Simulation summary

At the PBEsol+SOC level, Al3Np (Pm-3m, #221) (remark: not the ground state) shows a D(E) averaged from about 0.4 eV below to about 0.4 eV above E_F of 1.438 states/eV per atom, a maximum atom-resolved spin moment of 3.043 μ_B and a maximum absolute local orbital moment of 3.089 μ_B. In the lab, it shows an ordered moment of 1.2 μB (AuCu3 type, for Np, neutron diffraction or Mössbauer).
According to HSE, a substitutional Rb impurity at the Ba site (RbBa) in NiBa2SbO6 (I4/mmm, #139) (substitution level 1/6) has a D(E) averaged from about 0.4 eV below to about 0.4 eV above E_F of 0.121 states/eV per atom.
At the r²SCAN level, a substitutional Pb impurity at the As site (PbAs) (site 3 of 3) in Ni3TiCa2As4 (C222, #21) (substitution level 1/12) (remark: doubtful: the average over energy may be far from the value at the Fermi level itself, and can even change the other way) shows a D(E) averaged from about 0.4 eV below to about 0.4 eV above E_F of 0.444 states/eV per atom.
According to GGA-PBEsol, a neutral In interstitial (In_i) in InSc2N (R-3m, #166) (28-atom host supercell) has a D(E) averaged from about 0.4 eV below to about 0.4 eV above E_F of 0.435 states/eV per atom.
At the GGA-PBEsol level, Zn3Y6SiGe2 (C2/m, #12) shows a D(E) averaged from about 0.4 eV below to about 0.4 eV above E_F of 0.527 states/eV per atom, a maximum phonon frequency at Γ (simulation cell) of 268.0 1/cm and a mixing energy relative to Y2ZnSi and Y2ZnGe in the P4/mmm structure of 0.116 meV per atom.
At the HSE level, Pd7CuAu (Cm) shows a D(E) averaged from about 0.4 eV below to about 0.4 eV above E_F of 0.763 states/eV per atom.
According to PBEsol+SOC, Al4IrCo3 (Pmmm, #47) has a D(E) averaged from about 0.4 eV below to about 0.4 eV above E_F of 0.446 states/eV per atom.
According to GGA-PBEsol, BaPdSn (P213) has a D(E) averaged from about 0.4 eV below to about 0.4 eV above E_F of 0.375 states/eV per atom, a G_H of 15.25 GPa, a polycrystalline Young's modulus (Hill) of 41.62 GPa, a C11 of 69.38 GPa, a C12 of 42.42 GPa and a C44 of 16.55 GPa.